First-principles data

Formula  System  Functional  Remark  ⁷¹Ga quadrupolar coupling constant C_Q [MHz]
InGaZnO$_4$ (amorphous, low density, 5.53 g/cm³)  Ga atom (bonded to 5 O at 1.88 to 2.29 Å), defect-free, quenched sample 4  HSE06 on r2SCAN geometries  such values missed their lab check; a learned potential made the glass  7.0